compound, symmetry, system, method, remark, ordinary low-field Hall coefficient RH at 295 K (negative for electrons) [×10⁻¹⁰ m³/C]
BaPtAs, "P2_13, No. 198", r2SCAN-relaxed structure, r2SCAN+SOC + Boltzmann transport with a constant mean free path, "the same calculation in r2SCAN missed its lab check; without dispersion, so weakly bound layers or chains may lie too far apart; the mean Hall coefficient's sign depends on the scattering that is assumed", 29.0